DFT results

Crystal	Space group	System	Method	Remark	Result
BaGa<sub>3</sub> (10-11) surface	P6<sub>3</sub>/mmc	14.5 Å slab	r²SCAN	-	DOS within ~0.2 eV of E<sub>F</sub> 0.571 states/eV per atom
Zr<sub>3</sub>Ge<sub>2</sub>	P4/mbm	Vac<sub>Ge</sub> (q = 0), supercell of 30 atoms, under zirconium-rich conditions	r²SCAN	-	energy of formation 1.30 eV
Nb<sub>2</sub>Ru (11-20) surface	P-3m1	4.5 Å slab	r²SCAN	-	average nearest-neighbour interatomic distance 2.557 Å; distance between the top and bottom atomic planes of the slab 2.418 Å; minimum nearest-neighbour distance 2.497 Å
Tl<sub>2</sub>O<sub>2</sub>ClBr	Pmm2	two-dimensional crystal, 1-layer	PBEsol+D3	doubtful	E<sub>vac</sub> − E<sub>VBM</sub> 7.21 eV
Fe<sub>3</sub>CuSb<sub>12</sub>	R-3	Vac<sub>Fe</sub> (q = 0), 32-atom simulation cell, with respect to the elemental phases	PET-OMat-S (machine-learned potential)	-	energy of formation 1.45 eV
V3Te2	I4/mmm	neutral V vacancy (9-fold site), 25-atom cell, Te-rich	r²SCAN	doubtful: it includes the strain energy of another functional's geometry	energy of formation 1.29 eV
Y<sub>3</sub>N<sub>2</sub> (11-20) surface	R-3m	3.5 Å slab	HSE	-	work function 2.93 eV
Sc<sub>3</sub>GaO	Cmcm	-	r2SCAN+D3(BJ)-ATM	-	average volume per atom 16.5 Å3/atom
Ta<sub>3</sub>Pd<sub>7</sub>Au<sub>2</sub>	I4/mmm	Vac<sub>Ta</sub> (q = 0) (next to 12 Pd), periodic cell with 24 atoms	r²SCAN	-	DOS within ~0.4 eV of E<sub>F</sub> 0.515 states/eV per atom
Ca<sub>2</sub>Zn<sub>4</sub>AlGe<sub>3</sub>	P-4m2	Ni<sub>Zn</sub> (site 3 of 3), 1-in-16 replacement	r²SCAN	-	length of lattice vector a 4.135 Å; unit-cell parameter c 10.89 Å; average nearest-neighbor distance at the 5-coordinate dopant site 2.393 Å; relative change in volume per atom -1.406 %
D019 Ni<sub>3</sub>In	-	Au<sub>In</sub>, 1-in-6 replacement	WC	doubtful: it includes the strain energy of another functional's geometry	substitution energy 0.82 eV
Ga8P2As3Sb3	Pm	Sn substituting for Ga (site 1 of 8), 1 in 16	HSE	-	theoretical ε(lowest unoccupied) − ε(highest occupied) 0.000 eV